DFT results

bixbyite indium oxide, (Zn_In–N_O) defect complex, charge +1, spin 1/2, on the In site with 6 O at a mean 2.19 Å, about C1 symmetry, nucleus: Zn with 5 O at 2.02 to 2.15 Å, part of the defect, 2.34 Å from the atom with the most spin by r2SCAN on HSE06 geometries (remark: the isotropic part lacks core polarization) -> isotropic ⁶⁷Zn hyperfine coupling a -23.3 MHz, axial ⁶⁷Zn hyperfine coupling b (A∥ = a + 2b) -2.39 MHz
wurtzite ZnO in P63mc, Na on Zn's site next to Na on Zn's site, charge -1, spin 1/2, about Cs symmetry, nucleus: Zn with 4 O at 1.94 to 1.98 Å, 1.98 Å from the atom with the most spin, mean of 2 alike by r2SCAN on HSE06 geometries (remark: the isotropic part lacks core polarization) -> isotropic ⁶⁷Zn hyperfine coupling a -17.9 MHz, axial ⁶⁷Zn hyperfine coupling b (A∥ = a + 2b) -2.14 MHz
wurtzite AlN in P63mc, Si on Al's site next to Zn on Al's site, charge +1, spin 1/2, about C1 symmetry, nucleus: Zn with 4 N at 1.95 to 2.22 Å, part of the defect, 2.22 Å from the atom with the most spin by HSE (remark: the isotropic part lacks core polarization) -> isotropic ⁶⁷Zn hyperfine coupling a -53.1 MHz, axial ⁶⁷Zn hyperfine coupling b (A∥ = a + 2b) 8.72 MHz
InGaZnO4 in P2/m, Li on Zn's site next to Mg on Zn's site, Ga and Zn ordered in rows, charge 0, spin 1/2, about C1 symmetry, nucleus: Zn with 4 O at 1.97 to 2.03 Å, 2.03 Å from the atom with the most spin by DD-PBE0 on HSE06 geometries (remark: the isotropic part lacks core polarization) -> isotropic ⁶⁷Zn hyperfine coupling a -13.7 MHz, axial ⁶⁷Zn hyperfine coupling b (A∥ = a + 2b) -0.76 MHz
diamond cubic Si in Fd-3m, Zn on Si's site next to interstitial Li, charge 0, spin 1/2, about C1 symmetry, nucleus: Zn with 4 Si at 2.31 to 2.50 Å and 1 Li at 2.38 Å, part of the defect, 2.5 Å from the atom with the most spin by r2SCAN on HSE06 geometries (remark: probably depends on the cell's size; the isotropic part lacks core polarization) -> isotropic ⁶⁷Zn hyperfine coupling a -7.06 MHz, axial ⁶⁷Zn hyperfine coupling b (A∥ = a + 2b) 6.01 MHz
zinc-blende gallium phosphide in F-43m, (Zn_Ga–Zn_Ga) defect complex, charge -1, spin 1/2, about C2v symmetry, nucleus: Zn with 4 P at 2.35 to 2.39 Å, part of the defect, 2.39 Å from the atom with the most spin, mean of 2 alike by PBEsol on HSE06 geometries (remark: probably depends on the cell's size; the isotropic part lacks core polarization) -> isotropic ⁶⁷Zn hyperfine coupling a -4.53 MHz, axial ⁶⁷Zn hyperfine coupling b (A∥ = a + 2b) 2.52 MHz
sapphire (alumina), (Cu_i–Zn_Al) defect complex, charge +1, spin 1/2, about C1 symmetry, nucleus: Zn with 6 O at 1.93 to 2.13 Å and 1 Cu at 2.18 Å, part of the defect, 2.18 Å from the atom with the most spin by HSE (remark: the isotropic part lacks core polarization) -> isotropic ⁶⁷Zn hyperfine coupling a -6.45 MHz, axial ⁶⁷Zn hyperfine coupling b (A∥ = a + 2b) 0.06 MHz
wurtzite gallium nitride, (Zn_Ga–Fe_Ga) defect complex, charge -1, spin 5/2, about Cs symmetry, nucleus: Zn with 4 N at 2.02 to 2.03 Å, part of the defect, 3.17 Å from the atom with the most spin by PBEsol on HSE06 geometries (remark: the isotropic part lacks core polarization) -> isotropic ⁶⁷Zn hyperfine coupling a 1.59 MHz, axial ⁶⁷Zn hyperfine coupling b (A∥ = a + 2b) 0.50 MHz
monoclinic gallium oxide, (Zn_Ga–N_O) defect complex, charge +2, spin 1, on the Ga site with 4 O at a mean 1.84 Å and the O site with 3 Ga at a mean 1.91 Å, about C1 symmetry, nucleus: Zn with 3 O at 1.85 to 1.91 Å and 1 N at 2.20 Å, part of the defect, 2.2 Å from the atom with the most spin by r2SCAN on HSE06 geometries (remark: the ground state is unsure; the isotropic part lacks core polarization) -> isotropic ⁶⁷Zn hyperfine coupling a -7.51 MHz, axial ⁶⁷Zn hyperfine coupling b (A∥ = a + 2b) 3.06 MHz
zinc-blende GaAs in F-43m, Zn on Ga's site next to a vacancy of As, charge -1, spin 1/2, about Cs symmetry, nucleus: Zn with 3 As at 2.39 to 2.40 Å, part of the defect, 4.12 Å from the atom with the most spin by DD-PBE0 on HSE06 geometries (remark: this charge is never the stable one; the isotropic part lacks core polarization) -> isotropic ⁶⁷Zn hyperfine coupling a -0.35 MHz, axial ⁶⁷Zn hyperfine coupling b (A∥ = a + 2b) 0.06 MHz